Sr4Mg2P3Cl3 (C2/m) by GGA-PBEsol => mean distance from Sr to its 9 nearest neighbours 3.293 Å